half-Heusler BiPtLu (F-43m) was studied in DFT-HSE06 (remark: doubtful: it includes the strain energy of another functional's geometry), where its E_f equals -1.20 eV atom⁻¹.